Computed values

transition-state theory on rev-vdW-DF2//r2SCAN+rVV10 gives tetrakis(dimethylamido)hafnium adsorbed on a full inhibitor layer of acetic acid (bound by AcOH + NH2* → C2H3O2* + NH3; 4.3 per nm²) on amorphous Si3N4 with surface densities of 4.3 NH2 and 4.3 NH per nm² (1.16 nm² cell) (remark: not checked against measurements; one patch of a glass that a learned potential made; the slab has a lower form; with estimated vibrations) a log10 of the rate constant of molecular desorption in s⁻¹ (150 °C) of 12.1.